crystal & symmetry & system & theory & remark & result & experimental value \\
\hline
CuSb & P63/mmc & - & GGA-PBEsol & - & formation energy 0.00 eV atom⁻¹ & - \\
H-phase Ti2AlN & - & - & r²SCAN+rVV10 & - & density 4.37 g/cc; energy relative to competing phases -41 meV per atom; cohesive energy 5.92 eV atom⁻¹; DOS(EF) 0.46 per eV per atom & density 4.3 g/cm³ (hexagonal H phase, calculated from lattice parameters) \\
Ni3Sn-type La3Al & - & - & r²SCAN+rVV10 & - & formation energy -0.27 eV atom⁻¹ & - \\
Li3HgBi2 & P4/mmm & - & r²SCAN+rVV10 & - & density 8.28 g/cc; energy relative to competing phases 31 meV per atom; cohesive energy 2.17 eV atom⁻¹; DOS(EF) 0.31 per eV per atom & - \\
Hf2SnC MAX phase & P63/mmc & - & r²SCAN & - & density 11.69 g/cc; energy relative to competing phases -24 meV per atom; cohesive energy 6.73 eV atom⁻¹; DOS(EF) 0.37 per eV per atom & density 11.8 g/cm³ \\
Mg2SnS4 & I4/mmm & - & r²SCAN & - & magnetic moment per atom 0.00 μB per atom & - \\
ordered Na0.5Li0.5SnCl3 & R3 & - & r²SCAN & - & density 2.84 g/cc; cohesive energy 3.20 eV atom⁻¹ & - \\
CsAgO2 & Cmcm & - & r²SCAN & - & average volume per atom 24.2 Å³ per atom & - \\
AgWSbO6 & Ima2 & - & r²SCAN & - & formation energy -1.64 eV atom⁻¹ & - \\
Rb2SiAs2F12 & R-3 & - & r²SCAN & - & formation energy -2.83 eV atom⁻¹ & - \\
Mo2TcAl2Si4 & C222 & - & GGA-PBEsol & - & formation energy -0.57 eV atom⁻¹ & - \\
Tl2Ta3S6 & R32 & - & r²SCAN+rVV10, for the best-conducting or the mean polarisation & - & threshold energy for interband transitions to give ε″ = 1 (most conductive or averaged polarisation) 0.57 eV; ħω_p of the lowest plasmon (most conductive polarisation or polarisation average) 20.28 eV & - \\
PbLaCuS3 & Cmcm & - & r²SCAN+rVV10 & - & average volume per atom 23.2 Å³ per atom & - \\
Sr2HgWO6 & Fm-3m & - & a calculation of effective masses (r²SCAN on HSE06's structure, without spin-orbit coupling) & - & hole effective mass in the lightest direction 0.60 mₑ; highest hole effective mass in any crystal direction 0.60 mₑ; energy separation between the highest and second-highest valence bands at the VBM k-point 0.00 eV; smallest splitting between the lowest and next conduction bands near the conduction band minimum 0.04 eV; minimum splitting between the top two valence bands near the VBM 0.00 eV & - \\
Th2SiH3 & P-3m1 & - & r²SCAN & - & calculated bandgap 0.00 eV & - \\
BaSb8 & P4/mmm & - & r²SCAN+rVV10 & - & magnetic moment per atom 0.00 μB per atom & - \\
Ba2HfSe2S2 & I4/mmm & - & r²SCAN+rVV10 & - & density 5.62 g/cc; cohesive energy 5.46 eV atom⁻¹ & - \\
titanium(IV) sulfide & P-3m1 & wavelength: 633, thickness: 10 & r²SCAN & - & flat-surface absorptance averaged over the solar spectrum 57 %; light transmittance τv for a 10-nm-thick layer 30 %; hyperbolic window width ΔE 0.00 eV & - \\
Sr2InGe2 & P4/mbm & - & GGA-PBEsol & - & magnetic moment per atom 0.00 μB per atom & - \\
PdSnS & Pca2_1 & - & r²SCAN & - & optical permittivity ε_opt 22.97 & - \\
LiLuO2 & I41/amd & - & r²SCAN & - & average volume per atom 11.8 Å³ per atom & - \\
RbMgSF & Cmcm & - & r²SCAN+rVV10 & - & formation energy -2.33 eV atom⁻¹ & - \\
LaZnSbO & P4/nmm & - & r²SCAN & - & density 6.62 g/cc; energy relative to competing phases -80 meV per atom; cohesive energy 4.64 eV atom⁻¹ & - \\
KTaTe2 & R3m & - & r²SCAN+rVV10 & - & magnetic moment per atom 0.00 μB per atom & - \\
Hf3TcCl2 & P4mm & - & r²SCAN & - & hyperbolic window width ΔE 0.25 eV; C*ab 4; L* value 73; a* value -1; yellowness (b*) 4; plasma energy (minimum over polarisation directions) 0.45 eV & - \\
MgTe3 & Im-3m & - & r²SCAN+rVV10 & - & magnetic moment per atom 0.00 μB per atom & - \\
KMg2In4 & P4/mmm & - & r²SCAN & - & formation energy -0.14 eV atom⁻¹ & - \\
Li2SiS3 & Cmc2_1 & - & r²SCAN & without LO-TO splitting & ω_max(Γ) 593 1/cm & - \\
Ni3In2Se2 & R-3m & compare: mixture & LDA & - & LDA equilibrium volume 16.04 Å³ per atom; energy of formation ΔEf (DFT-LDA) -0.365 eV atom⁻¹ & - \\
Li5BiO5 & C2/m & - & HSE & - & calculated bandgap 3.04 eV & - \\
NiSeI & Pmmn & - & r²SCAN+rVV10 & - & density 5.96 g/cc; energy relative to competing phases 74 meV per atom; cohesive energy 3.29 eV atom⁻¹; DOS(EF) 0.55 per eV per atom & - \\
B2SO6 & Ibam & temperature: 300 & PET-OMAD, anharmonic (SCPH), on a structure that the potential relaxed and DFT didn't & - & static ω_min in the supercell (SCPH, ML potential, T = 300 K) 52 1/cm; static-limit frequency of the lowest-lying mode that doubles the unit cell, from SCPH at room temperature with a machine-learned force field 82 1/cm; anharmonicity metric σA (MLFF-based SCPH, T = 300 K) 0.23; vibrational free energy at room temperature from SCPH with a machine-learned potential 100.7 meV per atom; minimum T with no imaginary phonon modes (SCPH + MLIP) 0.0 K & - \\